Calculated properties

Q: What does PBEsol give for SrZn₂AlSi [I4mm, #107] (remark: without LO-TO splitting)?
A: The highest optical phonon frequency at Γ is 377 cm-1.

Q: What does optB86b-vdW give for Al₃B₂As₅ [R3m, #160] (same cell size and shape as Ga₃B₂As₅)?
A: The computed band gap Eg is 0.42 eV.

Q: What does PBEsol give for RbLiHgSe₂ [I4̄m2, #119]?
A: The second-order elastic constant C13 is 14.01 GPa, the second-order elastic constant C33 is 37.14 GPa, the second-order elastic constant C44 is 9.19 GPa, the Poisson's ratio from the Hill-averaged bulk and shear moduli is 0.278, the polycrystalline longitudinal sound velocity is 2.710 km/s and the transverse acoustic velocity vT in polycrystalline form is 1.503 km/s.

Task: estimate the PBEsol result for KLiBe₂Sb₂ [P3̄m1, #164].
Answer: hole effective mass mh* harmonically averaged over directions 0.279 m_e, Hill-averaged shear modulus GH 24.09 GPa, aggregate Young's modulus Y (VRH) 59.62 GPa, second-order elastic constant C11 109.2 GPa and second-order elastic constant C12 20.13 GPa